Simulation summary

crystal  case  theory  remark  lowest bound-state energy found, referenced to the separated reactants [eV]  reaction energy from the strongest-bound state located to the separated products [eV]
(11-20)-oriented α-AlF3  ligand transfer F* + SiCl2(CH3)2 → Cl* + SiFCl(CH3)2, which hands Cl to a top Al atom (originally bonded to 5 F), simulation cell with a 1.39 nm² cross-section parallel to the surface  r2SCAN+rVV10  not checked against measurements  -1.55  1.35